Calculated properties

Formula & Space group & System & Functional & Remark & Result \\
\hline
wurtzite GaN & P63mc & Co on Ga's site, charge +1, spin 5/2, about C3v symmetry, nucleus: N with 1 Co at 1.90 Å and 3 Ga at 1.99 Å, 1.9 Å from the atom with the most spin & HSE & - & smallest-magnitude principal value of the ¹⁴N hyperfine tensor 5.79 MHz; nitrogen-14 hyperfine interaction tensor eigenvalue with the middle absolute value 5.79 MHz; A(¹⁴N) principal value (largest in magnitude) 11.1 MHz; part of the ¹⁴N hyperfine constant a$_{iso}$ due to core-electron spin polarization -3.76 MHz \\
gas-phase dissociative electron attachment e⁻ + Nb(OMe)3 → Nb(OMe)2 + OCH3⁻ & - & - & CCSD(T)//ωB97X-D3(BJ) & not checked against measurements & minimum energy thermochemically required for the reaction at 0 K 2.74 eV \\